α-Ge, substitutional Al next to substitutional P, at the measured lattice, charge 0, C3v symmetry, local vibrational mode: the 3rd highest of 3, 2-fold degenerate
functional: RPBE
harmonic wavenumber for a supercell of 64 lattice sites with single-k-point sampling: 338 cm-1

OH-terminated α-cristobalite SiO2(101) with 4.9 single Si-OH groups per nm², band of the antisymmetric Si-O stretch of OH bonded to Si (one mode per cell) at the reacting site after the step Si-O-H* + HfCl4 → Si-O-HfCl3* + HCl (earlier: SiCl4 binds at O-H and loses Cl as HCl, then H2O replaces the grafted group's Cl with OH, releasing HCl (three times)), 1.6 nm² surface cell
functional: PBEsol
remark: such values missed their lab check in r2SCAN+rVV10; the product may have lower forms
harmonic wavenumber: 965 cm-1

β-Ga2O3 [C2/m], Li on Ga's site next to N on O's site, charge +3, at a 4-fold site of Ga and a 3-fold site of O, C1 symmetry, local vibrational mode: the highest of 3, mainly a stretch of O-N
functional: PBEsol at r2SCAN's lattice
remark: its lab check passed, but had no case like this
harmonic wavenumber: 1397 cm-1

2×1-reconstructed (100) face of silicon with one hydrogen atom chemisorbed on every dimer atom, band of the rock of CH3 bonded to Si (mixed with the antisymmetric Si-C stretch of CH3 bonded to Si; the 3rd highest in wavenumber of 3 such; 2 modes per cell) at the reacting site after the step Si-H* + SiMe3Cl → Si-SiMe3* + HCl, 1.2 nm² surface cell
functional: PBEsol
remark: the product may have lower forms
intensity-weighted band centre (harmonic): 664 cm-1

amorphous HfO2 with a surface OH density of 6.7 nm⁻², band of the bend of OH bonded to two Hf (mixed with the antisymmetric Hf-O stretch of O bonded to two Hf; the 4th highest in wavenumber of 5 such; one mode per cell) at the reacting site before the step O-HfCl3* + H2O → O-HfCl2(OH)* + HCl (earlier: HfCl4 binds at O-H and loses Cl as HCl), 1.2 nm² surface cell
functional: r2SCAN+rVV10
remark: such values missed their lab check in r2SCAN+rVV10; one small patch, and a learned potential made the glass
harmonic wavenumber: 813 cm-1

amorphous InGaZnO4 with 6.9 OH per nm², band of the O-H stretch of OH bonded to Hf and In (one mode per cell) at the reacting site after the step O-HfCl3* + H2O → O-HfCl2(OH)* + HCl (earlier: HfCl4 binds at O-H and loses Cl as HCl), 1.2 nm² cell
functional: PBEsol
remark: such values missed their lab check in r2SCAN+rVV10; one small patch, and a learned potential made the glass; other bonds also changed, which the equation doesn't show; the product may have lower forms
harmonic wavenumber: 3624 cm-1

bare Mo(110), band of the C-O stretch of O bonded to C and two Mo (the higher in wavenumber of 2 such; one mode per cell) at the reacting site after the step CoCp(CO)2 → Co(C5H5)(CO)* + CO*, 1.1 nm² cell
functional: PBEsol
remark: such values missed their lab check in r2SCAN+rVV10; the product may have lower forms
harmonic wavenumber: 1347 cm-1

alpha-Al2O3, O-site N next to an interstitial Cu atom, charge 0, C1 symmetry, local vibrational mode: the only one
functional: r2SCAN
remark: its lab check passed, but had no case like this; may lie within the host's longitudinal optical band
harmonic wavenumber: 896 cm-1

2H-WS2 [P63/mmc], N on S's site, 2H polytype, at the measured lattice, charge -1, C3v symmetry, local vibrational mode: the 3rd highest of 3, mostly of atoms other than the defect's N, in a phonon gap
functional: r2SCAN
remark: its lab check passed, but had no case like this
harmonic wavenumber: 203 cm-1

hydroxylated monoclinic ZrO2(001), with 7.5 bridging OH per nm², band of the bend of OH bonded to Hf and two Zr (mixed with the bend of OH bonded to two Zr; the higher in wavenumber of 2 such; one mode per cell) at the reacting site after the step O-H* + HfCl4 → O-HfCl3* + HCl, 1.1 nm² cell
functional: PBEsol
remark: such values missed their lab check in r2SCAN+rVV10; the product may have lower forms
harmonic wavenumber: 753 cm-1

(0001) face of beta-Si3N4 carrying 6.0 NH2 sites and 6.0 NH sites per nm², band of the scissor of NH2 bonded to Si (4 modes per cell) at the reacting site before the step N-H* + HfCl4 → N-HfCl3* + HCl, 1.5 nm² surface cell
functional: rev-vdW-DF2
remark: such values missed their lab check in r2SCAN+rVV10
intensity-weighted band centre (harmonic): 1481 cm-1

wurtzite ZnO [P63mc], N on O's site next to S on O's site, charge -1, C1 symmetry, local vibrational mode: the highest of 4
functional: HSE06 at r2SCAN's lattice
remark: its lab check passed, but had no case like this
harmonic wavenumber: 679 cm-1

anatase-phase TiO2(001) with 4.7 monodentate OH per nm², band of the O-H stretch of hydrogen-bonded OH bonded to Ti (the lower in wavenumber of 2 such; 2 modes per cell), 1.3 nm² surface cell
functional: PBEsol
remark: such values missed their lab check in r2SCAN+rVV10; the real surface's full reconstruction is left out
intensity-weighted band centre (harmonic): 2605 cm-1

α-quartz GeO2, Ge-site Si next to Ge-site Y, charge -1, C1 symmetry, local vibrational mode: the 3rd highest of 7, in a phonon gap
functional: r2SCAN
remark: its lab check passed, but had no case like this; the structure may be metastable in r2SCAN
harmonic wavenumber: 661 cm-1
ω_harm (defect ²⁸Si → ³⁰Si): 657 cm-1
harmonic frequency ω with an O atom 1.65 Å away from the defect's Si labeled as ¹⁸O instead of ¹⁶O: 647 cm-1

Al(111) (clean), band of the symmetric C-H stretch of CH3 bonded to Si (3 modes per cell) at the reacting site after the step SiMe3(NMe2) → SiMe3* + NMe2*, 1.1 nm² surface cell
functional: rev-vdW-DF2
remark: such values missed their lab check in r2SCAN+rVV10; the product may have lower forms
intensity-weighted band centre (harmonic): 2915 cm-1

bare Ru(0001), band of the antisymmetric deformation of CH3 bonded to N (the lower in wavenumber of 2 such; 2 modes per cell) at the reacting site after the step SiMe3* → SiMe2* + Me* (earlier: SiMe3(NMe2) dissociates at its bond to NMe2), 1.0 nm² cell
functional: rev-vdW-DF2
remark: such values missed their lab check in r2SCAN+rVV10; the product may have lower forms
intensity-weighted band centre (harmonic): 1345 cm-1

4H-SiC, Si-site B next to Si-site Mg, 4H polytype, charge -1, C1 symmetry, local vibrational mode: the 2nd highest of 3, in a phonon gap
functional: RPBE at r2SCAN's lattice
remark: its lab check passed, but had no case like this; the ground state's spin is unsure
harmonic wavenumber: 690 cm-1

zinc-blende GaAs [F-43m], N on As's site next to interstitial H, charge 0, C3v symmetry, local vibrational mode: the 3rd highest of 4, 2-fold degenerate
functional: RPBE at r2SCAN's lattice
harmonic wavenumber for a supercell of 64 lattice sites with single-k-point sampling: 444 cm-1

saturated AlN(10-10) with one Al–OH bond per topmost Al and one N–H bond per topmost N, band of the O-H stretch of weakly hydrogen-bonded OH bonded to Al (one mode per cell) at the reacting site after the step O-H* + MoO2Cl2 → O-MoO2Cl* + HCl, 0.9 nm² surface cell
functional: rev-vdW-DF2
remark: the product may have lower forms
harmonic wavenumber: 3646 cm-1